First-principles data

Ca2CrMoO6 [P21/c]
functional: r2SCAN+U
3d-projected electron count per Cr site in the occupied bands: 4.1
DOS-weighted average of E − E_VBM over occupied Cr 3d states: -3.01 eV
4d-projected electron count per Mo site in the occupied bands: 3.5
DOS-weighted average of E − E_VBM over occupied Mo 4d states: -5.12 eV
2p-projected electron count per O site in the occupied bands: 5.1
DOS-weighted average of E − E_VBM over occupied O 2p states: -3.93 eV

DyPdAs [Pnma]
functional: r2SCAN meta-GGA
B0: 117 GPa